α-cristobalite SiO₂(101) surface with 4.9 single silanol groups per nm², C atom (in a molecule with no bond to the surface; bonded to 3 H and C; one of 2 alike) of intact adsorbed 3-hexyne, adsorbate coverage of 0.61 per nm²
functional: HSE06 ΔSCF on r2SCAN+rVV10 geometries
remark: not checked against measurements
core-level C 1s binding-energy shift (relative to C bonded to 3 H and C in gaseous hexyne): -0.46 eV

ordered Hf₀.₅Zr₀.₅O₂ (Pc, no. 7), complex formed by a nitrogen substitutional on oxygen and a silicon substitutional on hafnium (N(O)–Si(Hf)), ordered alloy, lowest-energy configuration for each charge state
functional: HSE06 hybrid DFT
remark: its two charges lie on unlike sites or axes; not checked against measurements
transition level above valence band (+3/+2): 2.18 eV
pressure coefficient of the transition level's height above the valence band (+3/+2): 26 meV/GPa
pressure coefficient of the transition level's depth below the conduction band (+3/+2): -15 meV/GPa

a-Al₂O₃ with 7.2 F/nm², reaction Al* + F* + SiCl4(g) → AlCl* + SiFCl3(g) at a top Al atom (originally bonded to 2 O and 2 F), 1.11 nm² supercell
functional: r2SCAN+rVV10
remark: not checked against measurements; one patch of a glass that a learned potential made; the surface is metastable, as it has a lower form
reaction energy of the ligand's uptake: -0.31 eV

the gas-phase reaction Hf(CH3CH(CH3)O)4 + SiH3OH → Hf(CH3CH(CH3)O)3(OSiH3) + CH3CH(CH3)OH, second reactant: a molecular model of a lone silanol, in its smallest model; surface modeled: silica
functional: PW6B95-D3(BJ)//ωB97X-D3(BJ)
remark: not checked against measurements; the saddle lies below the separated products
activation enthalpy at 298 K (from separated reactants, singlet path): -40.3 kJ/mol

Re(0001) at a terrace loading of 8.6 O/nm², etch step *ReO2 + *O → ReO3(g) (the Re is an adatom, and takes O from the terrace), 1.05 nm² supercell
functional: r2SCAN+rVV10
Re-O distance at the transition state (a bond that the reaction forms): 2.40 Å
Re-O distance at the transition state (a bond that the reaction breaks, shorter of two): 2.06 Å
Re-O distance at the transition state (a bond that the reaction breaks, longer of two): 2.13 Å
lower bound on the transition state's imaginary frequency: 122 cm-1

gas-phase dissociative electron attachment e⁻ + Zr(NCO)(OMe)3 → Zr(NCO)(OMe)2⁻ + OCH3
functional: ωB97M-V//ωB97X-D3(BJ)
remark: not checked against measurements
thermochemical threshold energy at 0 K: 4.23 eV

Ti(CH₃)(ads) → Ti(CH₂)(ads) + H(ads) on Al-terminated Al₃Ti(110)
functional: rev-vdW-DF2
remark: the barrier may be too low, as DFT didn't follow the whole path
C-H distance in the transition state (breaking bond): 1.67 Å
magnitude of the transition state's imaginary frequency (rigid slab): 967 cm-1
net Bader charge on the adsorbate in the transition state: -0.38 e
zero-point correction to the forward barrier: -0.14 eV

3-layer stack of GaS in AbbA BaaB AbbA stacking, stacking order: bottom → top, anions: uppercase
functional: rev-vdW-DF2 with spin-orbit coupling
remark: not checked against measurements
mean electrostatic potential at layer 2's atoms minus layer 1's (from the bottom): 7.6 mV
mean electrostatic potential at layer 3's atoms minus layer 2's (from the bottom): -7.6 mV

reactant complex of the gas-phase protolysis Al(CH3CH(CH3)O)(CH3)2 + HCOOH → Al(CH3CH(CH3)O)(HCOO)(CH3) + CH4, singlet state
functional: PW6B95-D3(BJ)//ωB97X-D3(BJ)
remark: not checked against measurements
enthalpy at 298 K relative to the separated reactants: -72.1 kJ/mol

amorphous In-Ga-Zn oxide (In:Ga:Zn = 4:2:3), O atom (neighbours In at 2.19 Å (which has 5 O), In at 2.20 Å (5 O), In at 2.27 Å (5 O), In at 2.35 Å (5 O); 2.73 Å from the defect) at an O vacancy holding one H (charge +1; as H on metal; the missing O was bonded to 1 In, 1 Ga and 1 Zn; nearest metals Ga at 2.0 Å, Zn at 2.0 Å, In at 2.2 Å, In at 3.2 Å and In at 3.3 Å)
functional: r2SCAN ΔSCF
remark: not checked against measurements; a learned potential made the glass; includes a lasting rearrangement of the glass; without the cell's charged background, about 0.2 eV higher per unit of positive charge
core-level O 1s binding-energy shift (relative to its element's mean in the defect-free film): 0.26 eV

alpha-arsenic triselenide, phosphorus in an interstitial position (Pᵢ)
functional: HSE06 hybrid DFT
remark: a lower state may be missing; a charge may not be stable; this method missed its lab check
transition level above valence band (-1/-3): 1.79 eV
transition level below conduction band (-1/-3): 0.27 eV

diamond-cubic germanium (Fd3̄m, no. 227), divacancy (V(Ge)–V(Ge)), at the measured lattice, charge -2, spin 1, about C2h symmetry, nucleus: Ge with 4 Ge at 2.45 to 2.51 Å, 4.0 Å from the atom with the most spin, mean of 4 alike
functional: PBEsol on HSE06 geometries
remark: the ground state is unsure; probably depends on the cell's size; the isotropic part lacks core polarization
isotropic ⁷³Ge hyperfine coupling a: -4.08 MHz
axial ⁷³Ge hyperfine coupling b (A∥ = a + 2b): -0.51 MHz

β-gallium oxide (C2/m, no. 12), nitrogen substitutional on oxygen (N(O)), 3-fold O site (bonded to 2 tetrahedral Ga), q = +1, off-site N, without phonon–carrier scattering, defect density 1e20 cm⁻³, lattice constants a > c > b
functional: r2SCAN + T-matrix and Boltzmann transport
remark: this method missed its lab check on dopants that give free carriers; the defect's scattering is probably a little low
lattice thermal conductivity at 300 K (along a): 13.2 W/(m K)
lattice thermal conductivity at 300 K (along b): 20.4 W/(m K)
lattice thermal conductivity at 300 K (perpendicular to a and b): 16.7 W/(m K)

SiHOC(CH3)(CHC(CH3)(O)) adsorbed on Rh(211)
functional: RPBE//rev-vdW-DF2
remark: the same calculation in rev-vdW-DF2 missed its lab check; a bond is so stretched that an adsorbate may be little more than its pieces; some starts fell apart, so it may be short-lived
formation energy (against CH4(g), H2O(g), SiH4(g) and H2(g)): 4.43 eV

amorphous oxide with a metal composition of In:Ga:Zn = 2:1:2, metal atom (of those within 4 Å) whose 1s level changes most at interstitial H (charge +1)
functional: r2SCAN ΔSCF
remark: not checked against measurements; a learned potential made the glass; some sites include a lasting rearrangement of the glass
scatter (1σ) of the core-level In 3d binding-energy shift (over 6 sites where that is In): 0.18 eV

the reaction CH3CH2C* → CH3CHC* + H* on Ru(10-11)
functional: RPBE//rev-vdW-DF2
activation barrier from the adsorbed reactant: 0.63 eV